Simulation summary

- scheelite-type potassium pertechnetate [I4$_1$/a]: r2SCAN bulk over shear modulus 1.91, longitudinal sound speed 3.59 km/s, transverse sound speed 1.99 km/s, mean sound speed 2.22 km/s, Debye temperature 258 K, minimum lattice thermal conductivity 0.64 W/(m K)
- SnTi$_2$CaO$_6$ [Amm2]: r2SCAN bulk over shear modulus 1.80, longitudinal sound speed 6.04 km/s, transverse sound speed 3.41 km/s, mean sound speed 3.79 km/s, Debye temperature 482 K, minimum lattice thermal conductivity 1.3 W/(m K)
- VNi2Ir [I-4m2]: r2SCAN (remark: metallic, and in good metals electrons carry most of the heat) bulk over shear modulus 2.27, longitudinal sound speed 5.88 km/s, transverse sound speed 3.10 km/s, mean sound speed 3.47 km/s, Debye temperature 451 K, minimum lattice thermal conductivity 1.3 W/(m K)
- Fe2CoGa [P4/mmm]: r2SCAN (remark: metallic, and in good metals electrons carry most of the heat) bulk over shear modulus 2.15, longitudinal sound speed 5.57 km/s, transverse sound speed 2.98 km/s, mean sound speed 3.33 km/s, Debye temperature 433 K, minimum lattice thermal conductivity 1.2 W/(m K)
- Zr3Co8Ir [R3m]: r2SCAN (remark: metallic, and in good metals electrons carry most of the heat) bulk over shear modulus 2.99, longitudinal sound speed 5.23 km/s, transverse sound speed 2.51 km/s, mean sound speed 2.83 km/s, Debye temperature 354 K, minimum lattice thermal conductivity 1.0 W/(m K)
- TiTaFe2Ir2Al2 [P-4m2]: r2SCAN (remark: metallic, and in good metals electrons carry most of the heat) bulk over shear modulus 2.12, longitudinal sound speed 5.42 km/s, transverse sound speed 2.92 km/s, mean sound speed 3.26 km/s, Debye temperature 405 K, minimum lattice thermal conductivity 1.1 W/(m K)
- β'-Mo$_9$O$_{26}$: r²SCAN+U bulk over shear modulus 1.98, longitudinal sound speed 6.24 km/s, transverse sound speed 3.43 km/s, mean sound speed 3.82 km/s, Debye temperature 468 K, minimum lattice thermal conductivity 1.2 W/(m K)
- Y$_3$La$_5$P$_8$ [R$\bar{3}$m]: r²SCAN+rVV10 (remark: metallic, and in good metals electrons carry most of the heat) bulk over shear modulus 1.54, longitudinal sound speed 5.59 km/s, transverse sound speed 3.30 km/s, mean sound speed 3.66 km/s, Debye temperature 368 K, minimum lattice thermal conductivity 0.78 W/(m K)
- Cu$_2$Mg$_3$Ca$_4$ [C2/m]: r2SCAN (remark: metallic, and in good metals electrons carry most of the heat) bulk over shear modulus 1.93, longitudinal sound speed 4.53 km/s, transverse sound speed 2.51 km/s, mean sound speed 2.79 km/s, Debye temperature 274 K, minimum lattice thermal conductivity 0.57 W/(m K)
- CaY3Au2 [Pmc21]: r2SCAN (remark: metallic, and in good metals electrons carry most of the heat) bulk over shear modulus 2.76, longitudinal sound speed 3.53 km/s, transverse sound speed 1.74 km/s, mean sound speed 1.96 km/s, Debye temperature 194 K, minimum lattice thermal conductivity 0.43 W/(m K)
- CaPd4ZnSb2 [R-3m]: r2SCAN (remark: metallic, and in good metals electrons carry most of the heat) bulk over shear modulus 3.82, longitudinal sound speed 3.54 km/s, transverse sound speed 1.56 km/s, mean sound speed 1.76 km/s, Debye temperature 196 K, minimum lattice thermal conductivity 0.52 W/(m K)
- Al$_5$TiMg$_2$ [I4/mmm]: r2SCAN (remark: metallic, and in good metals electrons carry most of the heat) bulk over shear modulus 1.78, longitudinal sound speed 7.21 km/s, transverse sound speed 4.08 km/s, mean sound speed 4.54 km/s, Debye temperature 526 K, minimum lattice thermal conductivity 1.3 W/(m K)
- Ir$_2$RhTi$_3$ [Cmmm]: r2SCAN (remark: metallic, and in good metals electrons carry most of the heat) bulk over shear modulus 2.97, longitudinal sound speed 5.34 km/s, transverse sound speed 2.57 km/s, mean sound speed 2.89 km/s, Debye temperature 351 K, minimum lattice thermal conductivity 0.97 W/(m K)
- T′-neodymium cuprate: r2SCAN bulk over shear modulus 2.20, longitudinal sound speed 5.78 km/s, transverse sound speed 3.07 km/s, mean sound speed 3.43 km/s, Debye temperature 428 K, minimum lattice thermal conductivity 1.2 W/(m K)
- AuCu3-type Sn$_3$Yb: r2SCAN (remark: metallic, and in good metals electrons carry most of the heat) bulk over shear modulus 2.02, longitudinal sound speed 3.27 km/s, transverse sound speed 1.79 km/s, mean sound speed 1.99 km/s, Debye temperature 201 K, minimum lattice thermal conductivity 0.44 W/(m K)
- Ga$_3$IrRu$_2$Zr$_3$ [P$\bar{6}$2m]: r2SCAN (remark: metallic, and in good metals electrons carry most of the heat) bulk over shear modulus 3.00, longitudinal sound speed 5.07 km/s, transverse sound speed 2.43 km/s, mean sound speed 2.74 km/s, Debye temperature 317 K, minimum lattice thermal conductivity 0.84 W/(m K)